Computed values

Compound	Case	Method	Remark	Result
O added to a Si dangling bond backed by two C and one N, near the interface between nitrided SiO2 and the (11-20) face of 4H-SiC	d = 0.7 Å into 4H-SiC from interface 2	HSE	one site in one model; the site was built around H, so may be tight; a lower structure may be missing; the passivant also bonds to other atoms; not checked against measurements	binding energy Eb referenced to an isolated O atom, positive for a bound state, with the defect charge unchanged at +1 2.63 eV
SiO2 on Si0.75Ge0.25(110) pseudomorphic to Si	Si dangling bond (backed by three Si, a centre of the Pb family) with added O near the interface, Si0.75Ge0.25 side of interface 2, d = 0.8 Å	HISS	one site in one model; the site was built around H, so may be tight; a lower structure may be missing; the passivant also bonds to other atoms; the defect moves or rebonds away from this site; not checked against measurements	binding energy Eb referenced to an isolated O atom, positive for a bound state, with the defect charge unchanged at +1 6.21 eV; binding energy Eb referenced to an isolated O atom, positive for a bound state, with the defect charge unchanged at 0 5.82 eV; binding energy relative to an isolated O atom (positive if bound) with the Fermi level at the valence band maximum of Si0.75Ge0.25 6.21 eV; energy cost of removing the bound O as a free atom with EF at mid-gap of Si0.75Ge0.25 5.82 eV; oxygen binding energy referenced to the isolated atom in the n-type limit (Fermi energy at the CBM of Si0.75Ge0.25, positive if favorable) 5.82 eV
a Ga dangling bond (backed by three N) with added O near the interface of SiO2 on the polar faces of GaN	0.7 Å into the GaN from interface 1, the Ga face, (0001), of GaN against SiO2	r²SCAN	one site in one model; the site was built around H, so may be tight; a lower structure may be missing; the passivant also bonds to other atoms; not checked against measurements	binding energy Eb referenced to an isolated O atom, positive for a bound state, with the defect charge unchanged at +1 2.20 eV; binding energy Eb referenced to an isolated O atom, positive for a bound state, with the defect charge unchanged at 0 4.37 eV; binding energy Eb referenced to an isolated O atom, positive for a bound state, with the defect charge unchanged at -1 6.92 eV; binding energy relative to an isolated O atom (positive if bound) with the Fermi level at the valence band maximum of GaN 2.20 eV; energy cost of removing the bound O as a free atom with EF at mid-gap of GaN 3.90 eV; oxygen binding energy referenced to the isolated atom in the n-type limit (Fermi energy at the CBM of GaN, positive if favorable) 6.21 eV
an N vacancy with added O near the interface of HfO2 on GaN(0001)	1.5 Å into the GaN from interface 1, the Ga face, (0001), of GaN against HfO2	r²SCAN	one site in one model; the defect moves or rebonds away from this site; includes a wider rearrangement of the stack; not checked against measurements	binding energy Eb referenced to an isolated O atom, positive for a bound state, with the defect charge unchanged at +1 6.22 eV; binding energy relative to an isolated O atom (positive if bound) with the Fermi level at the valence band maximum of GaN 4.07 eV; energy cost of removing the bound O as a free atom with EF at mid-gap of GaN 6.22 eV; oxygen binding energy referenced to the isolated atom in the n-type limit (Fermi energy at the CBM of GaN, positive if favorable) 6.22 eV